formula & system & functional & remark & thermodynamically stable charge state for all Fermi levels in the gap of amorphous InGaZnO4 [e] \\
\hline
indium substituting for silicon near the interface of amorphous SiO2 on amorphous InGaZnO4 & 1.4 Å from interface 1 in a-SiO2, coordinated by 4 O & TASK & one site in one model; shallow levels aren't counted & -1 \\
Ti on Ga's site near the interface of amorphous Al2O3 on amorphous InGaZnO4 & 0.5 Å into the amorphous InGaZnO4 from interface 2, at a site bonded to 5 O & HISS & one site in one model; shallow levels aren't counted & 1 \\